DFT results

compound, symmetry, case, theory, remark, result
ligand-transfer intermediate in the gas-phase reaction Rh(CH2CHCH2)3 + Al(CH3)2Cl → Rh(CH2CHCH2)2Cl + Al(CH2CHCH2)(CH3)2, -, "singlet, with both the old and the new bonds", r2SCAN-D4//ωB97X-D3(BJ), not checked against measurements, H − H(separated reactants) at 298 K -45.4 kJ mol⁻¹
an isolated pair of neutral Kr and Rh atoms, -, "lowest electronic state found, classical scattering by the repulsive part of the potential, Rh striking Kr at rest, by laboratory energy", scalar-relativistic r2SCAN, not checked against measurements, Sn at 223 eV 510 eV Å²; Sn at 668 eV 990 eV Å²; Sn at 2228 eV 1840 eV Å²; Sn at 6684 eV 2870 eV Å²
B-doped wurtzite GaN with B on 20.8% of cation sites, -, "stress-free, one quasi-random Ga38B10N48 cell, single domain", r2SCAN+rVV10, this method missed its lab check, piezoelectric strain constant d31 -0.9 pm/V; piezoelectric strain constant d15 -2.2 pm/V
2H-MoSe2 (space group P63/mmc) doped with 2.0×10²¹ cm⁻³ phosphorus occupying 6.25% of the selenium sites, -, "bulk layered crystal, periodic array of neutral dopants, at the undoped r2SCAN+rVV10 lattice, no spin-orbit coupling", HSE06 on r2SCAN+rVV10 geometries, not checked against measurements; its carriers are neither clearly free nor bound; the valence band edge is ill-defined, energy of the lowest VBM-derived level in the doped crystal relative to the undoped VBM -0.511 eV; weight of the lowest split VBM level in the spectral function 31 %; change in energy with doping of the next-to-lowest level arising from valence band edge splitting 0.572 eV; spectral weight (SW) of the second lowest of the levels split from the top of the valence band 66 %
Cu, Fm-3m, "Si-B pair (Si on Cu's site and interstitial B), 108-site supercell, 3.31 Å apart, sharing 3 host neighbours, B beside 6 Cu", r2SCAN, -, excess relaxation volume of the pair over the two separated defects combined 0.0 Å3; greatest distance moved by a host atom 0.21 Å; net Bader charge of silicon 0.11 e; minimum Si-Cu distance 2.48 Å; Si off-site displacement 0.07 Å; net Bader charge of boron -0.25 e
amorphous In-Zn mixed oxide with a molar In-to-Zn ratio of 1:1, -, "In atom (bonded to 5 O; 3.14 Å from the defect) at an O vacancy holding one H (charge +1; as H on metal; the missing O was bonded to 2 In and 1 Zn; nearest metals In at 2.0 Å, Zn at 2.1 Å, In at 2.2 Å, In at 3.1 Å and Zn at 3.7 Å)", r2SCAN, "such values missed their lab check, which had only other elements; a learned potential made the glass", C_Q(¹¹⁵In) -236 MHz; η (EFG) 0.59
O(2×2)/Ru(0001) surface with hcp-site O at 1/4 ML coverage, -, "Cl atom (bonded to Si, and to Ru of the surface) of intact adsorbed SiCl4, coverage 0.99 per nm²", r2SCAN on r2SCAN+rVV10 geometries, "at best metastable, as a reacted form is lower", Bader charge on Cl in the ground state -0.71 e; q_Bader(Cl) with the core hole (hole charge included) -0.12 e; Bader electron gain ΔN of the adsorbate in response to core ionization (overestimates the transferred charge) 0.45
added oxygen atom in amorphous Ta75Si25, -, "in one cell, at the highest saddle of the easiest endless path, with nearby atoms Ta 2.02, Ta 2.10, Ta 2.19, Ta 2.57 Å away, without zero-point energy", PBEsol on rescaled r2SCAN geometries, not checked against measurements; for H in metallic glasses such barriers are mostly above the measured ones; a learned potential made the glass, permeation activation energy EP per atom relative to O2 gas in its triplet state -2.28 eV; diffusivity activation energy (Ea) 1.80 eV